DFT results

Formula; Symmetry; System; Functional; Remark; Result
Ta2AlC; P63/mmc, hexagonal; V_Al–Cl complex, Cl coordinated by 3 Ta; PBEsol on rescaled r2SCAN geometries; not checked against measurements; "interstitial Cl–vacancy binding energy without zero-point correction (positive = attractive) 2.64 eV; energy released when the vacancy captures an interstitial Cl atom (positive if exothermic, with r²SCAN zero-point correction) 2.64 eV"
titanium disilicide; Cmcm, orthorhombic; V_Ti–Cl complex, Cl coordinated by 8 Si; r2SCAN; not checked against measurements; "interstitial Cl–vacancy binding energy without zero-point correction (positive = attractive) 2.92 eV; interstitial Cl–vacancy binding energy including zero-point energy (positive = attractive) 2.96 eV"
niobium subnitride; P-31m, trigonal; V_Nb–Cl complex, 5 Nb and 4 N around the chlorine atom; r2SCAN+rVV10 on rescaled r2SCAN geometries; "not checked against measurements; the lowest interstitial has a host atom off its site, which may take a high barrier to reach; in the undisturbed crystal it would dissolve less, bind to vacancies more strongly and perhaps move faster"; "interstitial Cl–vacancy binding energy without zero-point correction (positive = attractive) 3.88 eV; energy released when the vacancy captures an interstitial Cl atom (positive if exothermic, with r²SCAN zero-point correction) 3.90 eV"
TaB2; P6/mmm; Cl trapped at a vacancy of B, Cl next to 1 B; r2SCAN; "not checked against measurements; the real crystal is probably full of vacancies, unlike this ideal one; the small cell strains the interstitial, raising its energy"; "interstitial Cl–vacancy binding energy without zero-point correction (positive = attractive) 2.44 eV; interstitial Cl–vacancy binding energy including zero-point energy (positive = attractive) 2.47 eV"
titanium; P63/mmc, hexagonal; Cl bound to a monovacancy, Cl coordinated by 5 Ti; RPBE on rescaled r2SCAN geometries; not checked against measurements; "interstitial Cl–vacancy binding energy without zero-point correction (positive = attractive) 1.12 eV; energy released when the vacancy captures an interstitial Cl atom (positive if exothermic, with r²SCAN zero-point correction) 1.14 eV"